DFT results

Formula; System; Functional; Result
transition state of the gas-phase protolysis Mo(N(CH3)2)4 + HCl → Mo(N(CH3)2)3Cl + HN(CH3)2; singlet path; ωB97X-D3(BJ); "d(Mo–N) of the breaking bond 1.93 Å; MBO of the breaking Mo–N bond 0.95; d(H–Cl) of the breaking bond 1.28 Å; MBO of the breaking H–Cl bond 0.98; Mo-Cl distance (forming bond) 4.71 Å; Mo–Cl Mayer bond order (forming bond) 0.00"
gas-phase protolysis MoOCl4 + HN(CH3)2 → MoO(N(CH3)2)Cl3 + HCl; -; ωB97X-D3(BJ); "length of the newly formed Mo–N bond in the first product 1.86 Å; first-product Mayer bond order for the newly created Mo–N bond 1.27; net atomic charge of Mo in the first product by Hirshfeld partitioning 0.80 e; H-Cl distance (new bond, second product) 1.28 Å; Mayer bond order (MBO) of the newly formed H–Cl bond in the second product 0.99"